Q: What does HSEsol give for Ba2InSi3 (Cm) (on the lattice of Ba2InGa3)?
A: The density of states N(E) averaged over approximately EF ± 0.2 eV is 0.404 states/eV per atom.

Task: estimate the DFT (PBEsol) result for Zr3Zn (I4/mmm).
Answer: density of states N(E) averaged over approximately EF ± 0.2 eV 0.691 states/eV per atom, average Fermi velocity 3.305 10⁵ m/s, directionally averaged bare plasma frequency 3.209 eV, ωp (basal plane) 3.331 eV, free-carrier plasma energy in the c direction 2.951 eV and bulk resistivity × MFP, directional mean 20.37 10⁻¹⁶ Ω m²

Task: estimate the rev-vdW-DF2 result for MgScPt (Cmcm) (-3% biaxial strain in the (001) plane).
Answer: density of states N(E) averaged over approximately EF ± 0.2 eV 0.618 states/eV per atom, strain energy 18.44 meV per atom and mean in-plane stress σ∥ (positive = tensile) -5.466 GPa

Task: estimate the DFT-LDA result for ZrTaNb2 (Fm-3m).
Answer: density of states N(E) averaged over approximately EF ± 0.2 eV 1.615 states/eV per atom and average Fermi velocity 4.632 10⁵ m/s

Task: estimate the r2SCAN meta-GGA result for LiCo2P2 (I4/mmm).
Answer: density of states N(E) averaged over approximately EF ± 0.2 eV 0.501 states/eV per atom

Task: estimate the DFT (PBEsol) result for CuSb (Fm-3m).
Answer: density of states N(E) averaged over approximately EF ± 0.2 eV 0.454 states/eV per atom, average Fermi velocity 12.19 10⁵ m/s, directionally averaged bare plasma frequency 9.828 eV and bulk resistivity × MFP, directional mean 6.426 10⁻¹⁶ Ω m²

Task: estimate the DFT (PBEsol) result for Mg6Bi2N (Fm-3m).
Answer: density of states N(E) averaged over approximately EF ± 0.2 eV 0.323 states/eV per atom

Q: What does r2SCAN meta-GGA give for Sc3As2S (P-3m1)?
A: The density of states N(E) averaged over approximately EF ± 0.2 eV is 0.299 states/eV per atom.

Q: What does DFT (PBEsol) give for Mg2Y3Li (P4/mmm)?
A: The density of states N(E) averaged over approximately EF ± 0.2 eV is 1.149 states/eV per atom, the polycrystalline shear modulus in the Voigt-Reuss-Hill approximation is 22.95 GPa, the E_Hill is 57.56 GPa, the elastic tensor component C11 is 54.29 GPa, the elastic tensor component C12 is 32.81 GPa and the elastic tensor component C13 is 30.66 GPa.

Task: estimate the DFT (PBEsol) result for MgCu2-type YNi2.
Answer: density of states N(E) averaged over approximately EF ± 0.2 eV 0.527 states/eV per atom

Q: What does HSE06 hybrid DFT give for BaPdAlGa (R3m) (on the lattice of BaPdZnGa)?
A: The density of states N(E) averaged over approximately EF ± 0.2 eV is 0.620 states/eV per atom and the average Fermi velocity is 4.288 10⁵ m/s.

Q: What does r2SCAN meta-GGA give for BaLaCuSe4 (I4mm)?
A: The density of states N(E) averaged over approximately EF ± 0.2 eV is 0.263 states/eV per atom.

Task: estimate the MS2 result for A15 Cr3Ge.
Answer: density of states N(E) averaged over approximately EF ± 0.2 eV 0.735 states/eV per atom

Q: What does TPSS give for CdCu3O4 (R3m)?
A: The density of states N(E) averaged over approximately EF ± 0.2 eV is 0.953 states/eV per atom.

Q: What does N12 give for YZn2Ga2 (I4/mmm)?
A: The density of states N(E) averaged over approximately EF ± 0.2 eV is 0.244 states/eV per atom.

Q: What does AM05 give for Sc2AsTe (R-3m)?
A: The density of states N(E) averaged over approximately EF ± 0.2 eV is 0.453 states/eV per atom and the average Fermi velocity is 4.766 10⁵ m/s.

Task: estimate the rMS-RPBEl result for MoAs (P-6m2).
Answer: density of states N(E) averaged over approximately EF ± 0.2 eV 0.419 states/eV per atom, average Fermi velocity 5.814 10⁵ m/s, directionally averaged bare plasma frequency 5.065 eV, ωp (basal plane) 4.803 eV, free-carrier plasma energy in the c direction 5.551 eV and bulk resistivity × MFP, directional mean 12.58 10⁻¹⁶ Ω m²

Task: estimate the r2SCAN+D3(BJ) result for L12 Pt3In (Pm-3m) (+1.6% biaxial strain in the (111) plane, other dimensions held).
Answer: density of states N(E) averaged over approximately EF ± 0.2 eV 0.732 states/eV per atom, average Fermi velocity 4.132 10⁵ m/s, strain energy 12.62 meV per atom and mean in-plane stress σ∥ (positive = tensile) 7.458 GPa

Q: What does r2SCAN-L give for ZrGaAl2 (I4/mmm)?
A: The density of states N(E) averaged over approximately EF ± 0.2 eV is 0.308 states/eV per atom and the average Fermi velocity is 6.774 10⁵ m/s.

Task: estimate the HSE06 hybrid DFT result for Pb5C2Ge2Sn (R3m).
Answer: density of states N(E) averaged over approximately EF ± 0.2 eV 0.346 states/eV per atom

Task: estimate the HSE06 hybrid DFT result for Pt2B (P63/mmc) (+0.75% biaxial strain in the (0001) plane).
Answer: density of states N(E) averaged over approximately EF ± 0.2 eV 0.477 states/eV per atom, strain energy 1.544 meV per atom and mean in-plane stress σ∥ (positive = tensile) 2.425 GPa

Q: What does LDA (VWN) give for Ir2CoNi (C2/m)?
A: The density of states N(E) averaged over approximately EF ± 0.2 eV is 1.471 states/eV per atom, the average Fermi velocity is 3.127 10⁵ m/s, the near-EF spin polarization is -11.93 % and the largest on-site spin moment is 1.496 μ_B.

Q: What does HSEsol give for FrPtH2 (Cmcm) (remark: doubtful: the k-mesh, or the interpolation on it, may be too coarse)?
A: The density of states N(E) averaged over approximately EF ± 0.2 eV is 0.155 states/eV per atom.

Task: estimate the HSE06 hybrid DFT result for SrSi (Pnma).
Answer: density of states N(E) averaged over approximately EF ± 0.2 eV 0.226 states/eV per atom

Q: What does DFT-LDA give for Hf4Cr (I4/m)?
A: The density of states N(E) averaged over approximately EF ± 0.2 eV is 1.258 states/eV per atom.

Q: What does DFT-LDA give for HfAl2Si (I4/mmm)?
A: The density of states N(E) averaged over approximately EF ± 0.2 eV is 0.395 states/eV per atom and the average Fermi velocity is 5.799 10⁵ m/s.

Q: What does HSE06 hybrid DFT give for W3Ru (Immm)?
A: The density of states N(E) averaged over approximately EF ± 0.2 eV is 0.585 states/eV per atom and the average Fermi velocity is 5.542 10⁵ m/s.

Task: estimate the r2SCAN+D3(BJ) result for WO2 (C2/c).
Answer: density of states N(E) averaged over approximately EF ± 0.2 eV 0.306 states/eV per atom

Q: What does r2SCAN meta-GGA give for purple gold (AuAl2) (-1.5% biaxial strain in the (111) plane, other dimensions held)?
A: The density of states N(E) averaged over approximately EF ± 0.2 eV is 0.289 states/eV per atom, the average Fermi velocity is 11.17 10⁵ m/s, the strain energy is 7.050 meV per atom and the mean in-plane stress σ∥ (positive = tensile) is -4.348 GPa.

Task: estimate the DFT (PBEsol) result for Pd.
Answer: density of states N(E) averaged over approximately EF ± 0.2 eV 2.200 states/eV per atom, average Fermi velocity 2.977 10⁵ m/s, directionally averaged bare plasma frequency 7.483 eV and bulk resistivity × MFP, directional mean 4.056 10⁻¹⁶ Ω m²
Experimentally, it has a plasma energy of 6.5 eV (crystalline, Drude range up to 0.16 eV, damping 0.16 eV, optical).

Q: What does HSE06 hybrid DFT give for PtRh2 (P-3m1) (on the lattice of PtPd2)?
A: The density of states N(E) averaged over approximately EF ± 0.2 eV is 1.143 states/eV per atom and the average Fermi velocity is 4.756 10⁵ m/s.

Q: What does HISS+SOC give for CaZn2In (Fm-3m)?
A: The density of states N(E) averaged over approximately EF ± 0.2 eV is 0.307 states/eV per atom.